{"formula": "cubic SnNiLuLi", "sg": "F-43m, no. 216", "xc": "PBEsol+DMFT", "largest screened d-shell local moment in the paramagnetic phase [μ_B]": 0.000, "max. d-shell μ_inst [μ_B]": 0.980}
{"formula": "tetragonal CoIr9Ru2", "sg": "P4/mmm, no. 123", "xc": "PBEsol+DMFT", "largest screened d-shell local moment in the paramagnetic phase [μ_B]": 0.355, "max. d-shell μ_inst [μ_B]": 1.561, "quasiparticle mass enhancement 1/Z": 1.133}
{"formula": "tetragonal Mn3CrMo4", "sg": "P4/mmm, no. 123", "case": "biaxially strained by +3% in the (001) plane", "xc": "PBEsol+DMFT", "largest screened d-shell local moment in the paramagnetic phase [μ_B]": 1.474, "max. d-shell μ_inst [μ_B]": 2.426, "quasiparticle mass enhancement 1/Z": 2.512}
{"formula": "NiGaSi2O6", "sg": "R3", "xc": "PBEsol+DMFT", "largest screened d-shell local moment in the paramagnetic phase [μ_B]": 0.973, "max. d-shell μ_inst [μ_B]": 1.013}
{"formula": "cubic Ir6TiZr", "sg": "Fm-3m, no. 225", "case": "ε_[001] = -0.8%, uniaxial", "xc": "PBEsol+DMFT", "largest screened d-shell local moment in the paramagnetic phase [μ_B]": 0.034, "max. d-shell μ_inst [μ_B]": 1.562, "quasiparticle mass enhancement 1/Z": 1.009}
{"formula": "TiGe2", "sg": "P6222", "xc": "PBEsol+DMFT", "largest screened d-shell local moment in the paramagnetic phase [μ_B]": 0.105, "max. d-shell μ_inst [μ_B]": 1.639, "quasiparticle mass enhancement 1/Z": 1.120}
{"formula": "NbPt", "sg": "Pmma", "case": "+4.5% shear strain between [001] and [100]", "xc": "PBEsol+DMFT", "largest screened d-shell local moment in the paramagnetic phase [μ_B]": 0.170, "max. d-shell μ_inst [μ_B]": 1.743, "quasiparticle mass enhancement 1/Z": 1.122}
{"formula": "orthorhombic GaRhTa", "sg": "Pnma, no. 62", "xc": "PBEsol+DMFT", "largest screened d-shell local moment in the paramagnetic phase [μ_B]": 0.035, "max. d-shell μ_inst [μ_B]": 1.231, "quasiparticle mass enhancement 1/Z": 1.041}
{"formula": "BaCrMoO6", "sg": "Cm", "xc": "PBEsol+DMFT", "largest screened d-shell local moment in the paramagnetic phase [μ_B]": 1.834, "max. d-shell μ_inst [μ_B]": 2.258}
{"formula": "IrCo3", "sg": "Imm2", "xc": "PBEsol+DMFT", "largest screened d-shell local moment in the paramagnetic phase [μ_B]": 0.642, "max. d-shell μ_inst [μ_B]": 1.598, "quasiparticle mass enhancement 1/Z": 1.922}
{"formula": "orthorhombic VTi3O8", "sg": "Immm, no. 71", "case": "biaxially strained by -1.5% in the (100) plane", "xc": "PBEsol+DMFT", "largest screened d-shell local moment in the paramagnetic phase [μ_B]": 0.984, "max. d-shell μ_inst [μ_B]": 1.544}
{"formula": "rhombohedral NiPtSr2O6", "sg": "R-3, no. 148", "case": "biaxially strained by -1% in the (11-20) plane", "xc": "PBEsol+DMFT", "largest screened d-shell local moment in the paramagnetic phase [μ_B]": 0.216, "max. d-shell μ_inst [μ_B]": 1.277}
{"formula": "rhombohedral BiCo2MgO6", "sg": "R3, no. 146", "case": "12 GPa", "xc": "PBEsol+DMFT", "largest screened d-shell local moment in the paramagnetic phase [μ_B]": 0.142, "max. d-shell μ_inst [μ_B]": 1.231, "quasiparticle mass enhancement 1/Z": 1.224}
{"formula": "monoclinic Sn4CuCo2", "sg": "C2/m, no. 12", "xc": "PBEsol+DMFT", "largest screened d-shell local moment in the paramagnetic phase [μ_B]": 0.287, "max. d-shell μ_inst [μ_B]": 1.396, "quasiparticle mass enhancement 1/Z": 1.452}
{"formula": "cubic GaCo2Ge", "sg": "Fm-3m, no. 225", "case": "ε_[111] = +1.5%, uniaxial", "xc": "PBEsol+DMFT", "largest screened d-shell local moment in the paramagnetic phase [μ_B]": 0.344, "max. d-shell μ_inst [μ_B]": 1.373, "quasiparticle mass enhancement 1/Z": 1.650}
{"formula": "trigonal CrNaS2", "sg": "P-3m1, no. 164", "case": "constrained to the NaCrSe2 lattice", "xc": "PBEsol+DMFT", "largest screened d-shell local moment in the paramagnetic phase [μ_B]": 3.170, "max. d-shell μ_inst [μ_B]": 3.368}